Calculations on a (112̄0)-oriented rhombohedral MgSnN₂ surface (R3m, No. 160) (6.8-Å-thick slab) with PBEsol yield a surface energy per unit area of 1.43 J/m^2.
Calculations on a (001)-oriented anticotunnite Cs₂Se surface (21.4-Å-thick slab) with r2SCAN yield a surface energy per unit area of 0.19 J/m^2.
With PBEsol, we obtain for a (110)-oriented tetragonal GeSiO₄ surface (I4₁md, No. 109) (6.5-Å-thick slab) a surface energy per unit area of 1.14 J/m^2.
Calculations on a (100)-oriented monoclinic NbW₂CN₂ surface (C2, No. 5) (12.1-Å-thick slab) with r2SCAN yield a surface energy per unit area of 3.18 J/m^2.
With PET-OMAD-S (machine-learned potential), we obtain for a (112̄0)-oriented rhombohedral Mg₄TeSe₃ surface (R3m, No. 160) (10.8-Å-thick slab) a surface energy per unit area of 0.41 J/m^2.
With PBE, we obtain for the (001) surface of β-TaNO (P21/c) (5.1 Å film) a surface energy per unit area of 1.37 J/m^2.
With vdW-DF2, we obtain for a (100)-oriented orthorhombic CoCuGe₂ surface (Pmn2₁, No. 31) (3.5-Å-thick slab) (remark: doubtful: it includes the strain energy of another functional's geometry) a surface energy per unit area of 0.52 J/m^2.
Calculations on a (010)-oriented orthorhombic HfTiO₄ surface (P2₁2₁2, No. 18) (5.1-Å-thick slab) with PBE+U (remark: doubtful: it includes the strain energy of another functional's geometry) yield a surface energy per unit area of 1.20 J/m^2.
With r2SCAN, we obtain for a (001)-oriented orthorhombic FeSb₂ surface (Pnnm, No. 58) (7.8-Å-thick slab) (remark: doubtful: it includes the strain energy of another functional's geometry) a surface energy per unit area of 1.25 J/m^2.
With PET-MAD-S 1.6+D3(BJ) (machine-learned potential), we obtain for a (110)-oriented chalcopyrite CuGaSe₂ surface (I4̄2d, No. 122) (4.0-Å-thick slab) a surface energy per unit area of 0.51 J/m^2.
Calculations on a (110)-oriented orthorhombic HfGeTe₄ surface (Cmc2₁, No. 36) (3.8-Å-thick slab) with PBE yield a surface energy per unit area of 0.30 J/m^2.
Calculations on a (112̄0)-oriented rhombohedral GaAlP₂ surface (R3m, No. 160) (3.9-Å-thick slab) with PET-OMat-S+D3(BJ) (machine-learned potential) yield a surface energy per unit area of 0.91 J/m^2.
With PBE, we obtain for a (001)-oriented B11 TiCu surface (17.8-Å-thick slab) a surface energy per unit area of 2.52 J/m^2.
Calculations on a (010)-oriented orthorhombic PdNiGeSi surface (Pmc2₁, No. 26) (5.9-Å-thick slab) with RPBE (remark: doubtful: it includes the strain energy of another functional's geometry) yield a surface energy per unit area of 1.19 J/m^2.
Calculations on a (110)-oriented monoclinic CoAl₇ surface (P2/m, No. 10) (4.8-Å-thick slab) with r2SCAN (remark: doubtful: it includes the strain energy of another functional's geometry) yield a surface energy per unit area of 0.80 J/m^2.
With r2SCAN, we obtain for a (110)-oriented pyrite-type CoTe₂ surface (8.9-Å-thick slab) (remark: doubtful: it includes the strain energy of another functional's geometry) a surface energy per unit area of 0.55 J/m^2.
Calculations on a (101̄0)-oriented wurtzite GaAs surface (P6₃mc, No. 186) (3.4-Å-thick slab) with CHGNet 0.3.0 (machine-learned potential) yield a surface energy per unit area of 0.26 J/m^2. In the lab, GaAs (F-43m) shows a surface energy of 0.76 J/m² ((110) face, fracture surface energy).
With PBE, we obtain for a (110)-oriented tetragonal FeCu₃ surface (P4/mmm, No. 123) (3.6-Å-thick slab) a surface energy per unit area of 1.64 J/m^2.
Calculations on the (110) surface of TiRu2Cu (P4/mmm) (8.7 Å film) with SevenNet-l3i5 (machine-learned potential) yield a surface energy per unit area of 2.29 J/m^2.
With rSCAN, we obtain for a (001)-oriented theta-CuGa₂ surface (5.8-Å-thick slab) (remark: doubtful: it includes the strain energy of another functional's geometry) a surface energy per unit area of 1.02 J/m^2.
With SevenNet-0 (machine-learned potential), we obtain for a (001)-oriented monoclinic TiGeSi surface (C2/c, No. 15) (10.7-Å-thick slab) a surface energy per unit area of 1.07 J/m^2.
With MACE-MPA-0 (machine-learned potential), we obtain for the (100) surface of C11b NbSi2 (I4/mmm) (4.9 Å film) a surface energy per unit area of 1.99 J/m^2.
Calculations on a (001)-oriented rock salt SrO surface (15.6-Å-thick slab) with PBE yield a surface energy per unit area of 0.51 J/m^2.
With PBE, we obtain for a (100)-oriented orthorhombic Pt₂GeSi surface (Pmn2₁, No. 31) (3.7-Å-thick slab) a surface energy per unit area of 0.86 J/m^2.